First-principles data

Formula	Symmetry	Method	Result
tetragonal MgHf$_{12}$In$_3$	No. 123	r2SCAN meta-GGA	Bader partial charge averaged over Mg sites 1.48 e; Bader partial charge averaged over Hf sites 0.20 e; Bader partial charge averaged over In sites -1.28 e
monoclinic LiGdP$_4$O$_{12}$	No. 15	r2SCAN meta-GGA	opposite-spin valence band edge below the VBM 0.04 eV; spin splitting between the conduction band edges 1.56 eV
cubic CuS	No. 216	r2SCAN meta-GGA	number of electrons in occupied 3d states per Cu atom 9.5; E$_F$-referenced center of mass of the occupied Cu 3d partial DOS -2.76 eV; number of electrons in occupied 3p states per S atom 4.8; E$_F$-referenced center of mass of the occupied S 3p partial DOS -3.55 eV
monoclinic TlCuIF$_2$	No. 11	r2SCAN meta-GGA	copper site moment 0.59 μ_B; iodine site moment 0.17 μ_B; fluorine site moment 0.07 μ_B